First-principles data

B3AlN2Sb2 in P3m1 by DFT (PBE) → formation enthalpy 0.24 eV/atom
LiBiO3 in R3c by PBE0@PBE → computed bandgap 2.43 eV [measured: LiBiO3 (Pccn): band gap 1.63 eV]
yavapaiite-type MoBaP2O8, (001) biaxial strain, ε = +1.6% by DFT-LDA → magnetic moment 0.17 μB/atom
GeSi5N8 in I-4, tetragonal, (100) biaxial strain, ε = +2.25% by HSE06@PBE → computed bandgap 4.80 eV
Na3PAs2I2 in Fmm2 by HSE06 hybrid DFT → computed minimum direct band gap 1.762 eV
Bi2Te2Se, ultrathin sheet, biaxial strain ε∥ = +0.75% by r2SCAN meta-GGA → electron band mass 0.11 mₑ
CSiO4 in I4_1md, tetragonal by mBJ → electron band mass 0.49 mₑ
In2ClBr, ultrathin sheet, biaxial strain ε∥ = +2% by DFT (PBEsol) (remark: doubtful) → EA 2.79 eV
Pt4NaSb2 in R-3m, rhombohedral by DFT (PBE) (remark: doubtful) → DOS near EF (about ±0.2 eV) 0.618 states/eV per atom
Ga2Al2P2AsSb in Cm, monoclinic, -1.5% (100) biaxial strain, out-of-plane dimension fixed by HSE06@PBE → computed bandgap 1.27 eV
Zr3HfO8 in Pmm2, orthorhombic by DFT (PBEsol) → computed minimum direct band gap 4.162 eV
cubic SrF2 by rev-vdW-DF2 (remark: doubtful; without LO-TO splitting) → highest optical phonon frequency at Γ 309 cm^-1 [measured: highest zone-centre phonon 383 cm⁻¹ (fluorite, 300 K)]
PtSn3S8 in R-3m, rhombohedral by PET-MAD-S 1.6 (machine-learned potential) (remark: without LO-TO splitting) → highest optical phonon frequency at Γ 329 cm^-1
PbLa3 in Pm-3m, cubic by DFT (PBEsol) → V/N 30.9 Å³/atom
Ti9ZrGe6 in Amm2, orthorhombic, (010) biaxial strain, ε = +0.8% by DFT (PBEsol) → V/N 16.2 Å³/atom
InScSiGeO7 in P1, triclinic by r2SCAN meta-GGA → a 4.825 Å, b lattice parameter 5.456 Å, unit-cell parameter c 5.458 Å, ρ 4.576 g cm⁻³, average nearest-neighbor distance ⟨dNN⟩ 1.753 Å